Computed values

Within r²SCAN+D3(BJ), trigonal AlGa<sub>3</sub>Se<sub>3</sub>S (P3m1, no. 156) ((0001) in-plane biaxial strain of +1.5%) is found to have an E<sub>strained</sub> − E<sub>unstrained</sub> of 4.103 meV/atom and a mean in-plane stress σ<sub>∥</sub> (positive = tensile) of 1.852 GPa. orthorhombic SnAl<sub>5</sub>Ru<sub>6</sub> (Cmmm, no. 65) (lattice parameters set to Ru<sub>6</sub>Al<sub>5</sub>Ge values) was studied in mBEEF, where its density of states within about 0.4 eV of the Fermi energy equals 0.638 states/eV per atom. Within GGA-PBEsol, Pd2In3Bi (Fmm2) is found to have a cell volume per atom of 21 A^3/atom. ScOBr (Pmmn) was studied in DFT-LDA (remark: doubtful), where its electron band mass equals 1.44 m_0. Within PET-OMat-S (machine-learned potential), orthorhombic Li<sub>2</sub>MgSiS<sub>4</sub> (Aem2, no. 39) is found to have a modulus of rigidity (Hill average) of 13.72 GPa, an isotropic Young's modulus in the Voigt–Reuss–Hill (VRH) scheme of 35.83 GPa, a highest Γ-point phonon frequency of the simulation cell of 595.8 cm^-1, an E − E(I-42m ordering) of 149.9 meV/atom, a polycrystalline Poisson's ratio ν (Hill average) of 0.306 and a polycrystalline longitudinal sound velocity of 5.054 km s⁻¹. hexagonal Zr<sub>6</sub>SiAs<sub>2</sub> (P-62m, no. 189) was studied in HSE (remark: without LO-TO splitting), where its highest phonon wavenumber at q = 0 (without LO–TO splitting) equals 443 cm^-1. tetragonal Pd<sub>2</sub>FeTi (I4/mmm, no. 139) was studied in optB86b-vdW, where its ΔH<sub>f</sub> equals -0.4 eV per atom. Within MACE-MPA-0 (machine-learned potential), tetragonal Ni<sub>3</sub>Ir<sub>5</sub> (I-4m2, no. 119) is found to have a C44 of 156.5 GPa, a polycrystalline Poisson's ratio ν (Hill average) of 0.313, a polycrystalline longitudinal sound velocity of 5.273 km s⁻¹, a v<sub>t</sub> (polycrystal) of 2.752 km s⁻¹ and a Debye temperature from elastic wave velocities of 386.5 K.